Calculated properties

Calculations on Sc substituting for Ta in TaWSe4 [P-6m2] (1 in 4) with PBE+D3(BJ) yield a substitution energy E_sub of -0.67 eV.

Calculations on iodine substituting for sulfur (I_S) in Mo₂SSe₂Te [P3m1] (1 in 4) with WC (remark: doubtful) yield a total magnetic moment per cell of 0.005 Bohr magnetons and a largest local magnetic moment (spin contribution) of 0.002 Bohr magnetons.

Calculations on a (112̄0)-oriented surface of InBP₂ [R3m] (7.2 Å film) with GGA-PBEsol yield an electron affinity (EA) of 4.51 eV.

Calculations on a (101̄0)-oriented surface of Mo₂Nb [P3̄m1] (15.5 Å film) with r²SCAN yield a γ_surf of 3.06 J m⁻².

Calculations on a neutral indium-site vacancy (V_In) in zincblende InAs [F4̄3m] (32-atom cell, As-rich) with PET-OMat-S (machine-learned potential) yield a formation enthalpy of 2.66 eV.

Calculations on tungsten substituting for niobium (W_Nb) in Nb₂TaC₃ [P3̄m1] (1 in 8) with optB88-vdW yield a density of states within about 0.4 eV of the Fermi energy of 0.353 states/eV per atom.

Calculations on L10 PtNi [P4/mmm] with GGA-PBE yield a cell parameter a of 2.720 Å, a c-axis length of 3.622 Å, a density of 15.73 g/cm^3, a mean NN distance of 2.642 Å and a min. internuclear distance of 2.642 Å.

With LDA, we obtain for the (0001) surface of trigonal Te [P3121] (11.9 Å film) an E_vac − E_VBM of 5.35 eV. In the lab, Te (P3121) shows an ionisation energy of 4.9 eV (photoemission threshold).